DFT results

Task: estimate the VASP (PBEsol, Makov-Payne) result for three-coordinate oxygen vacancy neighboring silicon in HfO2 at a relative chemical potential Δμ(O) of −2 eV.
Answer: thermal ionization energy of the first trapped electron 1.07 eV, first-electron relaxation energy 1.01 eV, optical trap depth E_opt for the first electron 2.08 eV and EB 0.855 eV